Simulation summary

Hf₆NiSe₂(101̄0) slab (P6̄2m), t_film = 19.0 Å
functional: r²SCAN
workfunction: 3.81 eV

PtNi₄CuAl₄(010) slab (Amm2), t_film = 5.7 Å
functional: GGA-PBEsol
workfunction: 4.76 eV

MgSc2Hf (P4/mmm), (110) surface, 9.0 Å film
functional: WC
workfunction: 2.72 eV

NbTi₂SnS₈ (C2), 2D form, layer count 3
functional: rVV10
workfunction: 5.88 eV

Ta8Pd, (100) film, about 10 Å thick, with V for the outermost Ta
functional: HSE
remark: doubtful
workfunction: 3.52 eV

Sc₅Ag₄In(110) slab (P4/mmm), t_film = 4.8 Å
functional: GGA-PBEsol
workfunction: 3.71 eV

YPd₂Sb, (112̄0) surface slab, slab thickness of about 11 Å, indexed in the ordered cell, Pd atoms nearest the surface replaced with Au
functional: HSE
remark: doubtful: this k-mesh is coarse for a metal
workfunction: 4.42 eV

LaGeI (P-3m1), sheet, 1 layer
functional: LDA
remark: doubtful
workfunction: 4.42 eV